First-principles data

AlTiO₃ (P3m1), keeping the AlYO₃ lattice by PBE+D3(BJ) => mean distance to the nearest neighbour 1.917 Å, mean distance from the Ti site to its 6 nearest neighbours 2.135 Å
Pd₆SiGe₂ (P3), +2.4% biaxial strain parallel to (0001), zero out-of-plane strain by GGA-PBE => mean distance to the nearest neighbour 2.569 Å, shortest distance from Pd to its first shell of neighbours 2.500 Å, longest distance from Pd to its first shell of neighbours 3.535 Å
TiPtSTe3, sheet, -1.5% biaxial strain in its plane by GGA-PBEsol => mean distance to the nearest neighbour 2.526 Å, height between the outermost atoms 3.496 Å, shortest distance from S to its first shell of neighbours 2.352 Å, longest distance from S to its first shell of neighbours 2.469 Å
Cr2F3Cl3, sheet, +2.4% uniaxial strain in its plane, at right angles to a shortest lattice vector by GGA-PBEsol => mean distance to the nearest neighbour 2.090 Å, height between the outermost atoms 2.338 Å, shortest distance from Cr to its first shell of neighbours 1.961 Å, longest distance from Cr to its first shell of neighbours 1.970 Å, transverse strain in the plane -0.812 %
HfZr₃O₈ (P4̄m2), +3% biaxial strain parallel to (001), zero out-of-plane strain by GGA-PBEsol => mean distance to the nearest neighbour 2.096 Å, shortest distance from O to its first shell of neighbours 2.089 Å, longest distance from O to its first shell of neighbours 2.099 Å
InNbS4, sheet by GGA-PBE => mean distance to the nearest neighbour 2.497 Å, height between the outermost atoms 2.926 Å, lattice constant a 3.567 Å, lattice constant b 6.565 Å, mean distance from the In site to its 6 nearest neighbours 2.645 Å
RuSbBr₆ (P3̄1m), keeping the RuIrBr₆ lattice by PBE+D3(BJ) => mean distance to the nearest neighbour 2.569 Å, mean distance from the Sb site to its 6 nearest neighbours 2.737 Å
Ti₂TaNbN₄ (Pmm2), keeping the Zr₂TaNbN₄ lattice by GGA-PBEsol => mean distance to the nearest neighbour 2.221 Å, mean distance from the Ti site to its 6 nearest neighbours 2.234 Å
Ca2ZrFeO6 (Fm-3m), on the lattice of Ba2ZrFeO6 by GGA-PBE (remark: doubtful) => mean distance to the nearest neighbour 2.181 Å, mean distance from the Ca site to its 12 nearest neighbours 2.898 Å
Sr2ZrRuO6 (I4/m), +4.5% biaxial strain in the (001) plane, other dimensions held by r²SCAN => mean distance to the nearest neighbour 2.183 Å, shortest distance from Ru to its first shell of neighbours 1.974 Å, longest distance from Ru to its first shell of neighbours 2.069 Å
NaLaSn2O6 (Fm-3m) by GGA-PBE (remark: doubtful) => mean distance to the nearest neighbour 2.207 Å, lattice constant a 8.153 Å, mean distance from the Sn site to its 6 nearest neighbours 2.038 Å
willemite-II Si₃N₄ (I4̄3d), +2% biaxial strain parallel to (001), zero out-of-plane strain by GGA-PBEsol => mean distance to the nearest neighbour 1.769 Å, shortest distance from N to its first shell of neighbours 1.769 Å, longest distance from N to its first shell of neighbours 1.772 Å